Crystal & Case & Method & Emission width at 300 K (hole capture at charge -1) [eV] \\
\hline
Al$_{2}$MgO$_{4}$ spinel & point defect H$_\text{i}$ & r2SCAN with HSE06 band edges & 0.86 \\